Calculated properties

formula & space group & method & G-modulus [GPa] & Young's modulus [GPa] \\
\hline
Ag$_{2}$InGaS$_{4}$ & I-4 & r²SCAN & 17 & 48 \\
TlZr$_{3}$N$_{2}$ & P6$_{3}$/mmc & r²SCAN & 90 & 228 \\
Au$_{3}$Cd & Pm-3m & r²SCAN & 20 & 56 \\
Ti2VPd & P4/mmm & GGA-PBEsol & 59 & 158 \\
MnSb$_{2}$O$_{6}$ & P321 & r2SCAN+U & 71 & 186 \\
3R-CuAlO$_{2}$ & - & r²SCAN & 89 & 230 \\
In3Se2 & R-3m & r²SCAN & 19 & 50 \\
TaNi$_{5}$Zn$_{2}$ & P4/mmm & r²SCAN & 80 & 211 \\
V2O3(SeO4)2 & C2/c & r2SCAN+rVV10 & 32 & 78 \\
Ag$_{2}$ZnGeTe$_{4}$ & I-4 & r²SCAN & 17 & 45 \\
PbZr$_{2}$O$_{6}$ & P-31m & r²SCAN & 80 & 207 \\
CdWN$_{2}$ & P6$_{3}$/mmc & r²SCAN & 88 & 234 \\
Y$_{4}$NiS$_{3}$ & R-3m & LDA & 46 & 120 \\
RbCu$_{2}$TaSe$_{4}$ & Ama2 & r²SCAN & 11 & 28 \\
La$_{2}$Ni$_{5}$Cu$_{12}$ & R-3m & r²SCAN & 57 & 149 \\
SrCa$_{2}$Ir & Cmcm & r²SCAN & 16 & 40 \\